compound; space group; case; functional; substitutional energy [eV]
Li2TaNbO6; R3; Ni_{Li} (site 1 of 2), substituted fraction x = 1/8; r2SCAN; 3.90
Cd3ZnSe3Te; P3m1; Sb_{Te}, substituted fraction x = 1/4; PBEsol; 1.48